DFT results

tetragonal RhTa4 (I4/m) by DFT (PBEsol) → volume 16.8 Å³/atom